Computed values

We ran HSE12 on the (010) surface of TaPt5 in Cmmm (11.8 Å film) and found that its E_vac − E_F is 4.84 eV. We ran r²SCAN on In_Mg in MnMgRb2F6 in Fm-3m (1-in-4 replacement) (remark: doubtful) and found that its cell spin magnetic moment is 19 μ_B. We ran optB88-vdW on a neutral O interstitial in Mo6PtAl in P-4m2 (32-atom cell) and found that its N(E) within ~0.4 eV of E_F is 0.672 states/eV per atom. When a Sn3RuSr(100) slab in I4mm (7.2-Å-thick slab) is calculated with HSE (remark: doubtful: it includes the strain energy of another functional's geometry), the γ_surf is 0.81 J/m2. When Ga2Ir2Fe2TiHf in P-4m2 is calculated with EV93, the N(E) within ~0.4 eV of E_F is 0.319 states/eV per atom. We ran GGA-PBEsol on a W4TaTi(100) slab in Cmmm (4.5-Å-thick slab) and found that its E_vac − E_F is 4.67 eV. We ran r²SCAN on GaIn5Mg4 in P4/mmm and found that its length of lattice vector a is 3.224 angstrom, its c lattice constant is 21.69 angstrom, its calculated density is 5.459 g/cm3, its mean nearest-neighbor separation is 3.137 angstrom and its minimum interatomic distance is 3.083 angstrom. We ran r2SCAN+D3(BJ) on Cu_Cd in CdFr2Te2 in Ibam (1-in-6 replacement) and found that its cell spin magnetic moment is 1 μ_B and its maximum local spin moment is 0.279 μ_B. We ran HSE on neutral Si_C (site 2 of 7) in GeSi7C7Sn in Cm (48-atom simulation cell) and found that its N(E) within ~0.4 eV of E_F is 0.066 states/eV per atom. When the (101) surface of Ba3Lu2O6 in I4/mmm (12.6 Å film) is calculated with r²SCAN, the CBM depth below vacuum is 1.08 eV. We ran GGA-PBEsol on an Al2In3N3P2(010) slab in Cm (3.6-Å-thick slab) and found that its γ_surf is 0.71 J/m2. We ran rev-vdW-DF2 on Tl_Al in Al2NiSr in Cmcm (1-in-16 replacement) and found that its N(E) within ~0.4 eV of E_F is 0.513 states/eV per atom. We ran r²SCAN on a neutral Ca-on-La antisite (site 1 of 2) in CaLa3Te4 in Cmmm (32-atom cell) and found that its N(E) within ~0.4 eV of E_F is 0.532 states/eV per atom. When As_Si in Al3PdSc3Si2 in P31m (1-in-6 replacement) is calculated with AM05 (remark: doubtful: the average over energy may be far from the value at the Fermi level itself, and can even change the other way), the N(E) within ~0.4 eV of E_F is 0.458 states/eV per atom. When the (11-20) surface of YbHg2 in P6/mmm (9.7 Å film) is calculated with HSE03 (remark: doubtful), the N(E) within ~0.2 eV of E_F is 0.650 states/eV per atom. We ran MS1 on Co_Cu in hexagonal delafossite CuYO2 (1-in-8 replacement) and found that its cell spin magnetic moment is 2 μ_B and its maximum local spin moment is 1.875 μ_B.